DFT results

| Formula | Symmetry | Theory | Remark | Formation energy per atom [eV/atom] |
|---|---|---|---|---|
| Ta-V-Sn compound TaVSn | Imma | N12 | - | 0.0 |
| RuAsSe | P21/c | PET-OMat-S (machine-learned potential) | - | -0.4 |
| titanium molybdenum nitride Ti5MoN6 | P-3m1 | HSE | - | -1.5 |
| lithium rhodium telluride LiRhTe2 | R-3m | WC | doubtful: it includes the strain energy of another functional's geometry | -0.5 |
| CaLaAg2As2 | P-3m1 | PET-OMat-S (machine-learned potential) | - | -0.8 |
| Mo-Ru-Ni compound MoRuNi2 | Pmm2 | HSE | doubtful: it includes the strain energy of another functional's geometry | 0.1 |
| silver nickel silicide AgNi2Si | I4/mcm | HSE | doubtful: it includes the strain energy of another functional's geometry | -0.1 |
| Si5C3Ge2 | I-4m2 | r2SCAN-L | - | 0.2 |